crystal & space group & case & functional & remark & result \\
\hline
gas-phase dissociative ionization e⁻ + ZrCp(NMe2)2 → ZrCp(NMe2) + NMe2⁺ + 2 e⁻ & - & - & PBE0-D3(BJ)//ωB97X-D3(BJ) & not checked against measurements; a ground state's spin is unsure; the ion is taken intact, though it has a lower isomer & Eth (thermochemical, 0 K) 12.37 eV \\
Ru & #194 & substitutional Co on the Ru site at the maximum of the generalized stacking fault energy (GSFE) curve for 1/3[1-100] slip on the (0001) plane & r²SCAN & - & magnetic moment of the cobalt atom on the lattice site closest to the fault 1.82 μB; magnetic moment of Co far from the fault 1.58 μB \\
the transition state of the gas-phase reaction Si(CH3)3(NHSi(CH3)3) + SiH(OSiH3)3 → Si(CH3)3(Si(OSiH3)3) + Si(CH3)3(NH2) & - & singlet path; second reactant: a molecular model of a hydride; surface modeled: silica & ωB97X-D3(BJ) & - & length of the forming H–N bond 1.04 angstrom; Mayer bond order of the developing hydrogen–nitrogen bond 0.81 \\
W(110) (clean surface) & - & reaction ethanedithiol → C2H5S2* + H* (by S-H scission; ethanedithiol = 1,2-ethanedithiol), lateral cell area 1.13 nm², under 10 Pa of gas & transition-state theory on rev-vdW-DF2//r²SCAN+rVV10 & this method missed its lab check on sticking probabilities; with estimated vibrations & log10 of the site-normalised net rate (s⁻¹) at 150 °C, parallel reactions not considered 4.4; log10 of the site-normalised net rate (s⁻¹) at 250 °C, parallel reactions not considered 4.4; log10 of the site-normalised net rate (s⁻¹) at 350 °C, parallel reactions not considered 4.3; log10 of the site-normalised net rate (s⁻¹) at 450 °C, parallel reactions not considered 4.3 \\
N2H4* → NH2NH* + H* on Mo(110) precovered with 12.5 NH/nm² & - & cell cross-section 1.12 nm^2 & harmonic transition-state theory on RPBE//rev-vdW-DF2 & the barrier may be too high, as the path starts above the reactants' lowest state; the reactant is unbound in this method, so this means little & log10 of the forward rate constant in s⁻¹ at 200 °C 0.0; log10 of the forward rate constant in s⁻¹ at 300 °C 2.0; log10 of the forward rate constant in s⁻¹ at 400 °C 3.5 \\
F interstitial in amorphous In2O3 & - & site of a twofold-coordinated fluoride anion at charge -1, F–In distances of 2.12 and 2.14 Å, Fermi energy at the conduction band edge, with respect to ½F2 & DD-PBE0 & a learned potential made the glass; not checked against measurements; one site in one model; includes a lasting rearrangement of the glass & energy of formation for charge state -1 -2.81 eV \\
chlorinated monoclinic HfO2(-111), with 2.3 terminal Cl and 6.9 bridging Cl per nm² & - & one impact of a neutral 25 eV Ar atom, incident along the normal, aimed at a point 0.1 Å from the highest Hf atom, on a line that passes 0.10 Å from Hf at the top and 1.27 Å from O 1.5 Å below the top, slab at 0 K, depths below the host's highest atom, negative above it & r²SCAN molecular dynamics & one trajectory, not a mean & slab kinetic energy at 138.4 fs 6.46 eV; slab kinetic energy at 222.4 fs 5.64 eV \\
P21/c HfO2 with 3.12% of the cations replaced by Y and 3.12% by Ta & - & stress-free, Hf30YTaO64 SQS supercell, one configuration & PBEsol & not checked against measurements & tr(ε∞)/3 4.97 \\
MoSi2 & - & surface step with line direction [3-31] on the (110) plane, C11b structure, unreconstructed, one layer high, from the vicinal (2 1 -3) surface with terraces 3.4 Å wide & PBEsol & - & reduction in step energy per period due to relaxation 203 meV; number of missing neighbors within 3.13 Å per step period, in excess of those of the terraces 6; period along the step edge 7.82 angstrom; height of the surface step 2.26 angstrom \\
Si & - & Ru interstitial, charge +1, spin 1/2, about D2d symmetry, nucleus: Si with 4 Si at 2.35 to 2.37 Å, 4.51 Å from the atom with the most spin, mean of 8 alike & DD-PBE0 on HSE06 geometries & - & Voronoi spin population of the atom 0.003 electrons \\
hydroxylated α-Al2O3(0001) (15.3 bridging OH/nm²) & - & ordered monolayer of the silanetriol C18H40O3Si (O-H* + R-Si(OH)3 → O-Si(OH)2R* + H2O, R = octadecyl), 5.11 molecules/nm², 1 per cell & rev-vdW-DF2 & this kind of calculation missed its lab check; such changes were mostly too negative; the silanes aren't cross-linked & ΔWF upon coating (vacuum-level offset, band bending not included) 0.96 eV \\
4H-SiC & - & Sn hopping between interstitial positions, path: the lowest for long-range travel within one plane, charge +2 & r²SCAN & not checked against measurements & migration energy barrier 3.64 eV \\